| Formula | Case | Theory | Remark | Binding energy per atom against isolated adatoms (positive if bound) [eV] | Energy to detach one atom as an isolated adatom [eV] |
|---|---|---|---|---|---|
| a 5-atom Sb cluster on bare cubic TaN(100), distorted | lowest form found, unreacted with the surface | RPBE | the same calculation in r2SCAN+rVV10 missed its lab check; a larger cell may hold a lower, longer shape; a soft, vacancy-free slab, unlike the real crystal | 0.44 | 0.17 |